Computed values

a-GaZnO (Ga:Zn = 2:1), O atom (bonded to 2 Ga and 1 Zn at 1.84 to 2.01 Å), defect-free, melt-quenched sample 2 by r²SCAN (remark: such values missed their lab check; a learned potential made the glass) → ¹⁷O C_Q 5.41 MHz, ηQ 0.36
CoSi [P2_13], freestanding [100]-oriented nanowire, 0.78 nm in diameter,, 20-atom Co10Si10 repeat unit by RPBE on rescaled r2SCAN geometries (remark: this method missed its lab check on elements' work functions) → WF 4.47 eV